Simulation summary

Formula & System & Method & Remark & Rice-Wang change in cleavage work per impurity atom (negative when embrittling), impurity left in place on cleavage [eV] \\
\hline
fcc Cu Σ13 (431)[-111] symmetric tilt grain boundary containing W & 1 solute atom per 0.98 nm² & DFT (PBEsol) & only its sign in r2SCAN was checked against measurements & 1.04 \\